Relaxed structures from a DFT study of Sr on Hf's site next to interstitial Cu in HfO2 (P21/c)

They can include metastable forms, forms that only their symmetry keeps from distorting, and reference structures, such as a clean host or a free molecule. Many lattices were held, and may come from another functional. Learned potentials proposed many of the starting structures, and made any amorphous part.

A supercell with the defect (1 Cu, 47 Hf, 96 O and 1 Sr atoms, net moment 1 μB), relaxed in HSE06:
145
Lattice="-4.2489 10.3633 -5.2169 4.2489 10.3633 5.2169 11.0918 -5.1816 -5.2374" pbc="T T T"
Hf 7.498 5.423 -8.768
O 6.052 6.578 -7.877
O 6.611 3.858 -7.697
O 6.648 9.046 -7.728
O 8.483 0.871 -7.05
O 3.353 6.004 -7.028
O 8.387 6.079 -6.973
O 8.446 11.231 -7.046
Hf 5.032 4.952 -6.701
Hf 5.078 10.155 -6.749
Hf 7.318 2.376 -6.327
Hf 2.227 7.535 -6.31
Hf 7.259 7.599 -6.263
O -1.273 8.802 -6.163
O 9.04 3.465 -6.092
O 3.983 8.587 -6.065
O 9.024 -1.734 -6.047
O 3.894 3.431 -6.013
O 9.001 8.644 -6.028
O 5.751 1.257 -5.36
O 0.796 6.286 -5.402
O 10.844 6.449 -5.369
O 0.592 11.623 -5.36
O 10.696 11.624 -5.405
O 10.821 -3.901 -5.303
O 10.835 1.267 -5.299
O 5.725 6.42 -5.299
O 1.286 9.194 -5.29
O 5.719 11.614 -5.332
Cu -1.689 10.4 -5.219
O 6.211 3.916 -5.109
O 6.219 9.123 -5.092
O 8.053 1.752 -4.451
O 2.955 6.915 -4.404
O 8.018 6.939 -4.38
O -2.206 12.068 -4.413
O 2.922 12.083 -4.43
O 8.002 12.111 -4.41
Hf 9.731 -2.352 -4.16
Hf 9.783 2.82 -4.157
Hf 9.755 7.987 -4.153
Hf 9.741 13.142 -4.171
Hf 4.66 2.792 -4.146
Sr -0.437 7.872 -4.089
Hf 4.655 7.984 -4.124
Hf -0.434 13.211 -4.135
Hf 4.648 13.158 -4.139
Hf 6.919 0.221 -3.774
Hf 11.964 0.229 -3.7
Hf 1.804 5.374 -3.685
Hf 6.873 5.391 -3.695
Hf 11.984 5.394 -3.719
Hf 1.753 10.552 -3.71
Hf 6.864 10.582 -3.685
Hf 11.955 10.552 -3.723
Hf 6.879 15.749 -3.71
O 8.628 -0.814 -3.464
O 3.509 4.297 -3.412
O 8.601 4.326 -3.445
O 3.486 9.501 -3.424
O 8.601 9.527 -3.446
O -1.756 9.718 -3.441
O 3.481 14.666 -3.432
O 8.61 14.69 -3.425
O 5.348 1.316 -2.769
O 10.419 6.504 -2.755
O 5.315 16.866 -2.768
O 10.397 1.355 -2.721
O 5.326 6.514 -2.712
O 0.184 11.732 -2.742
O 5.3 11.699 -2.713
O 10.415 11.701 -2.739
O 5.888 -1.395 -2.626
O 0.675 3.808 -2.507
O 5.801 3.824 -2.503
O 10.899 3.849 -2.506
O 0.339 6.354 -2.544
O 5.783 9.029 -2.493
O 10.878 9.002 -2.53
O 0.675 14.231 -2.509
O 5.795 14.192 -2.5
O 0.736 9.141 -2.387
O 7.594 0.839 -1.828
O 7.606 6.017 -1.799
O 2.618 6.102 -1.813
O 12.729 6.055 -1.829
O 7.602 11.213 -1.791
O 2.527 11.271 -1.831
O 2.548 16.459 -1.831
Hf 4.459 -0.254 -1.677
O 2.55 0.867 -1.747
Hf 9.332 10.147 -1.554
Hf -0.884 4.987 -1.525
Hf 4.244 4.969 -1.523
Hf 9.334 4.962 -1.549
Hf -0.903 10.193 -1.539
Hf 4.21 10.15 -1.531
Hf -0.926 15.323 -1.529
Hf 4.25 15.31 -1.539
Hf 1.281 2.436 -1.094
Hf 6.463 2.373 -1.087
Hf 11.532 2.378 -1.097
Hf 1.342 7.556 -1.073
Hf 6.446 7.551 -1.094
Hf 11.556 7.558 -1.121
Hf 1.338 12.746 -1.099
Hf 6.418 12.718 -1.064
Hf 1.29 17.888 -1.103
O 8.185 8.606 -0.862
O 8.174 3.435 -0.829
O 3.028 3.47 -0.799
O 13.243 3.468 -0.823
O 3.065 8.652 -0.785
O 3.046 13.837 -0.796
O 10.001 6.432 -0.155
O 4.896 6.433 -0.099
O 4.872 11.581 -0.09
O 10.489 9.119 0.043
O 0.243 3.93 0.103
O 5.363 3.923 0.111
O 10.454 3.925 0.104
O 0.227 9.114 0.139
O 5.383 9.093 0.123
O 5.365 14.207 0.134
O 0.23 14.288 0.092
O 0.201 19.506 0.127
O 1.833 17.216 0.709
O 2.076 6.896 0.806
O 7.203 6.905 0.783
O 12.271 6.925 0.799
O 2.064 12.079 0.791
O 7.182 12.067 0.836
Hf 8.937 7.957 1.016
Hf 3.79 7.991 1.084
Hf 3.785 13.163 1.089
Hf 6.031 5.412 1.524
Hf 6.02 10.54 1.527
O 7.799 9.511 1.733
O 2.588 4.295 1.8
O 2.605 9.49 1.814
O 2.622 14.684 1.806
O 4.449 6.512 2.493
O 4.47 11.684 2.526
O 4.899 9.04 2.715
Hf 3.337 10.147 3.699
